First-principles data

According to HSE06-D3(BJ), the band of the bend of CH bonded to two C and Ru (mixed with the C-C stretch of CH bonded to two C and Ru; the 3rd highest in wavenumber of 4 such; 2 modes per cell) at the reacting site after the step N-H* + RuCp2 → N-Ru(C5H5)* + CpH on β-Si3N4(0001) with 6.0 NH2 and 6.0 NH per nm² (1.5 nm² cell) (remark: not checked against measurements; the product may have lower forms) has a surface-normal component of the infrared intensity per cell of 9.1 km/mol.
According to GGA-PBEsol, the band of the bend of OH bonded to Si (the lower in wavenumber of 2 such; one mode per cell) at the reacting site after the step O-SiH2I* + H2O → O-SiH2(OH)* + HI (earlier: SiH2I2 binds at O-H and loses I as HI) on α-cristobalite SiO2(101) with a single-silanol density of 4.9 nm⁻² (computational cell 1.6 nm² in area) (remark: not checked against measurements; the product may have lower forms; rough, from few k-points) has an IR band intensity per simulation cell (sum over both field directions parallel to the surface) of 170 km/mol.
At the GGA-PBEsol level, the band of the W-C stretch of CH bonded to two C and W (mixed with the skeletal bend at CH bonded to two C and three W; bend of CH bonded to two C and W; the higher in wavenumber of 2 such; one mode per cell) at the reacting site after the step RuCp2 → Ru(C5H5)* + C5H5* on pristine W(110) (computational cell 1.1 nm² in area) (remark: not checked against measurements; the product may have lower forms) shows a surface-normal component of the infrared intensity per cell of 0.1 km/mol.
At the rev-vdW-DF2 level, the band of the bend of OH bonded to Ga (the lower in wavenumber of 2 such; one mode per cell) at the reacting site before the step O-H* + O-AlMe2* → (O)2AlMe* + CH4 (earlier: AlMe3 monomer binds at O-H and loses Me as CH4) on amorphous InGaZnO4 with 6.9 OH per nm² (1.2 nm² cell) (remark: not checked against measurements; one small patch, and a learned potential made the glass) shows a surface-normal component of the infrared intensity per cell of 15 km/mol.